{"compound": "monoclinic C13H19ClO3", "space_group": "P21", "method": "r²SCAN+rVV10", "hull distance [meV per atom]": 172, "atomization energy per atom [eV atom⁻¹]": 4.54, "theoretical density [g/cc]": 1.43}